Computed values

compound & space group & system & functional & calculated bandgap energy [eV] \\
\hline
TiTa2Nb2Ru5 & P4/mmm & -1.5% biaxial strain in the (001) plane & LDA & 0.0 \\